Simulation summary

AlAg3F6 (C2/m) by r2SCAN meta-GGA → mean Bader basin volume V_Bader of Ag 17.6 Å3, mean Bader basin volume V_Bader of Al 3.0 Å3, mean Bader basin volume V_Bader of F 12.2 Å3
Au3Ba4 (C2/m) by r2SCAN meta-GGA → mean Bader basin volume V_Bader of Ba 38.8 Å3, mean Bader basin volume V_Bader of Au 47.2 Å3